{"formula": "PF2(a) → PF(a) + F(a) on NiSi(111)-Ni/Si", "xc": "RPBE//rev-vdW-DF2", "remark": "not checked against measurements", "reaction energy with each species adsorbed separately [eV]": -1.39}
{"formula": "β-PtO2", "sg": "Pnnm", "xc": "r2SCAN+rVV10//rev-vdW-DF2", "remark": "not checked against measurements", "enthalpy of formation [eV/atom]": -0.7, "experiment": "PtO2 (phase not stated): formation enthalpy -134 kJ/mol (298 K)"}
{"formula": "gaseous 1-isopropylcyclopentadiene (iPrCpH)", "case": "C atom (bonded to 3 C), isolated molecule", "xc": "r2SCAN ΔSCF on r2SCAN+rVV10 geometries", "C 1s XPS binding energy on the vacuum scale with single-line experimental calibration [eV]": 289.80, "shift in C 1s core ionisation energy relative to carbon attached to 4 H in CH4 gas [eV]": -1.04, "ΔBE_initial(C 1s) vs. C bonded to 4 H in CH4(g) [eV]": 0.57, "screening term in ΔEB(C 1s) relative to C bound to 4 H in CH4(g) [eV]": -1.61}
{"formula": "p(2×2) asymmetric-dimer reconstruction of clean Si(100)", "case": "surface Si atom (bonded to 3 Si, and to C of the adsorbate; 0.5 Å below the adsorbate-free surface's top heavy atom) beside reacted Mo(CO)6 (split into C5MoO5 (on Si) and CO (on Si)), coverage 0.85 per nm²", "xc": "HSE06 ΔSCF on r2SCAN+rVV10 geometries", "remark": "its lab check passed, but had no case like this; other products may be lower", "Si 2p3/2 XPS binding energy referred to the vacuum level of the surface before adsorption and calibrated to a single measured peak [eV]": 105.35, "EB(Si 2p3/2) − EB(substrate Si 2p3/2) [eV]": 1.06}